* N dopant at the O site of amorphous In-Zn-O with cation ratio In:Zn = 1:1: r2SCAN meta-GGA (remark: a learned potential made the glass; not checked against measurements, and a related check on crystals missed; the sites that gave a value needn't be typical) σ(ΔE$_{rxn}$) over sites for filling V_O from ½N$_{2}$ (q = 0 → -1, E$_{F}$ = E$_{C}$) 0.34 eV